DFT results

ordered YGe0.5Si0.5 [Amm2]; DFT-r2SCAN; states at the Fermi level per eV per atom of its element (Y 4d) 0.67; states at the Fermi level per eV per atom of its element (Ge 4s) 0.005; states at the Fermi level per eV per atom of its element (Ge 4p) 0.16; states at the Fermi level per eV per atom of its element (Si 3p) 0.17
Ba3Pd4Bi4 [Immm]; r²SCAN+rVV10; states at the Fermi level per eV per atom of its element (Ba 5d) 0.35; states at the Fermi level per eV per atom of its element (Pd 4d) 0.31; states at the Fermi level per eV per atom of its element (Bi 6s) 0.026; states at the Fermi level per eV per atom of its element (Bi 6p) 0.53
Ba4In5Bi6 [Cmc21]; r²SCAN+rVV10; states at the Fermi level per eV per atom of its element (Ba 5d) 0.25; states at the Fermi level per eV per atom of its element (In 5s) 0.16; states at the Fermi level per eV per atom of its element (In 5p) 0.26; states at the Fermi level per eV per atom of its element (Bi 6s) 0.035; states at the Fermi level per eV per atom of its element (Bi 6p) 0.24
CrMnB [C2/m]; DFT-r2SCAN; states at the Fermi level per eV per atom of its element (Cr 3d) 0.56; states at the Fermi level per eV per atom of its element (Mn 3d) 0.69; states at the Fermi level per eV per atom of its element (B 2p) 0.076